When a Si dangling bond (backed by three Si, a model of the Pb1 centre) with Sb in place of the Si near the interface of Si4O5N2 on Si(001) (1.1 Å into the Si from interface 2) is calculated with hybrid DFT (HSE06) (remark: one site in one model; one charge is only metastable; this method missed its lab check), the thermodynamic charge-state transition energy (+2/0) from the top of the silicon valence band is -0.24 eV and the thermodynamic charge-state transition energy (+1/0) from the top of the silicon valence band is -0.63 eV.

When N_Si near the HfO2/Si(001) interface (at a depth of 1.8 Å in Si, measured from interface 1 between its upper (001) face and HfO2) is calculated with hybrid DFT (HSE06) (remark: one site in one model; a metastable level; includes a wider rearrangement of the stack; this method missed its lab check), the thermodynamic charge-state transition energy (+1/0) from the top of the silicon valence band is 0.18 eV.

We ran HISS on interstitial H near the interface of SiO2 on Si(001) under 1.5% biaxial tension (1.2 Å into the amorphous SiO2 from interface 1, bonded to 1 Si at charge +1, bonded to 1 H at charge -1) (remark: one site in one model; one charge is only metastable; includes a wider rearrangement of the stack; its rebonding leaves an atom further out short of a bond; the defect moves or rebonds away from this site; not converged with the cell's size; its depth differs with its charge; the same calculation in HSE06 missed its lab check) and found that its thermodynamic charge-state transition energy (+1/-1) from the top of the silicon valence band is 1.29 eV.

We ran hybrid DFT (HSE06) on interstitial O near the interface of Si2N2O on Si(001) (4.4 Å into the amorphous Si2N2O from interface 1, bonded to 2 Si at charge 0, bonded to 3 Si at charge -2) (remark: one site in one model; a metastable level; not converged with the cell's size; this method missed its lab check) and found that its thermodynamic charge-state transition energy (-1/-2) from the top of the silicon valence band is 0.35 eV, its depth of the (-1/-2) transition level below the Si conduction band edge is 0.78 eV, its (-1/-2) charge transition level above the VBM of amorphous Si2N2O is 2.00 eV and its separation between the amorphous Si2N2O conduction-band edge and the -1/-2 trap level, E_C − E_t is 3.01 eV.

We ran hybrid DFT (HSE06) on interstitial H near the interface of HfSiO4 on Si(001) (0.2 Å into the amorphous HfSiO4 from interface 1, the upper (001) face of Si against HfSiO4, bonded to 1 Hf + 1 Si at charge +1, bonded to 1 Si at charge -1) (remark: one site in one model; one charge is only metastable; includes a wider rearrangement of the stack; its rebonding leaves an atom further out short of a bond; not converged with the cell's size; this method missed its lab check) and found that its thermodynamic charge-state transition energy (+1/0) from the top of the silicon valence band is 2.06 eV, its depth of the (+1/0) transition level below the Si conduction band edge is -0.93 eV, its (+1/0) charge transition level above the VBM of amorphous HfSiO4 is 4.82 eV and its separation between the amorphous HfSiO4 conduction-band edge and the +1/0 trap level, E_C − E_t is 1.08 eV.